Calculated properties

gaseous ZrOBr (name: bromooxozirconium) was studied in ωB97M-V//ωB97X-D3(BJ) (remark: spin-contaminated), where its Zr 5s share of the extra electron's orbital in the relaxed anion equals 65 %, its Zr 4d share of the extra electron's orbital in the relaxed anion equals 13 %, its share of the extra electron's orbital in the relaxed anion that lies outside the free atoms' occupied shells equals 16 % and its root-mean-square radius of the extra electron's orbital in the relaxed anion equals 2.3 Å.